We ran PBEsol on a single adatom of Pt at a step of type A (square microfacet) on Zr(0001) and found that its minimum Zr distance at the step's foot is 2.62 Å and its size of the Hirshfeld local spin moment at the step foot is 0.00 Bohr magnetons.